Al3Co4Si (R3), +0.8% biaxial strain in the (0001) plane | PBEsol (remark: doubtful) | atomic volume 11.5 Å3/atom